compound; symmetry; case; functional; result
tetragonal InMg2SnSr; I4mm; shear strain of +1.8% between the [110] and [001] directions; HISS+SOC; "density of states within about 0.2 eV of the Fermi level 0.204 states/eV per atom; energy relative to the unstrained cell 1.019 meV/atom; shear stress 0.645 GPa"
orthorhombic CNTaV; Imm2; -; LDA+SOC; "density of states within about 0.2 eV of the Fermi level 0.716 states/eV per atom; mean Fermi velocity 2.437 10⁵ m/s"
trigonal AgIn3La2; P3m1; pressure: 3 GPa; WC; density of states within about 0.2 eV of the Fermi level 0.246 states/eV per atom
tetragonal SnTi2Zn; I-4m2; -; DFT (LDA); "density of states within about 0.2 eV of the Fermi level 0.701 states/eV per atom; mean Fermi velocity 2.042 10⁵ m/s"
orthorhombic AgCu4Pt4Ti; Pmmm; -; TM; density of states within about 0.2 eV of the Fermi level 0.507 states/eV per atom
tetragonal CdSb2; I4_122; -; DFT (LDA); density of states within about 0.2 eV of the Fermi level 0.138 states/eV per atom
cubic AsCu3S4; P-43m; uniaxial strain ∥ [110]: +1%; DFT-PBEsol; "density of states within about 0.2 eV of the Fermi level 0.315 states/eV per atom; energy relative to the unstrained cell 0.425 meV/atom; uniaxial stress, positive in tension 0.770 GPa"
Nb3Pt2; I4/mmm; -; DFT-r2SCAN; density of states within about 0.2 eV of the Fermi level 0.679 states/eV per atom
cubic Ag3Pt; Pm-3m; uniaxial strain ∥ [001]: +1%; DFT-r2SCAN; "density of states within about 0.2 eV of the Fermi level 0.289 states/eV per atom; mean Fermi velocity 9.859 10⁵ m/s; energy relative to the unstrained cell 0.409 meV/atom; uniaxial stress, positive in tension 0.759 GPa"
Ti2MoCu; P4/mmm; on the lattice of Ti2MoAl; WC; "density of states within about 0.2 eV of the Fermi level 1.000 states/eV per atom; mean Fermi velocity 3.134 10⁵ m/s"
tetragonal HfSbTi; I4/mmm; -; HSE03; density of states within about 0.2 eV of the Fermi level 0.769 states/eV per atom
orthorhombic Pd2Pt; Cmcm; uniaxial strain ∥ [001]: -1.5%; LDA (VWN); density of states within about 0.2 eV of the Fermi level 1.942 states/eV per atom
ZrGaSi; P-6m2; -; DFT-HSE06; "density of states within about 0.2 eV of the Fermi level 0.576 states/eV per atom; mean Fermi velocity 6.482 10⁵ m/s"
tetragonal GaNiPt2; P4/mmm; -; LDA (VWN); "density of states within about 0.2 eV of the Fermi level 0.953 states/eV per atom; mean Fermi velocity 2.707 10⁵ m/s; largest spin moment on one atom 0.000 μB"
cubic Co2SnZn; Fm-3m; +0.8% (110) biaxial strain; DFT-HSE06; "density of states within about 0.2 eV of the Fermi level 0.498 states/eV per atom; spin polarisation near the Fermi level -69.70 %; largest spin moment on one atom 1.802 μB"
tetragonal PtW; P4/nmm; -; DFT (LDA); "density of states within about 0.2 eV of the Fermi level 0.546 states/eV per atom; mean Fermi velocity 5.452 10⁵ m/s"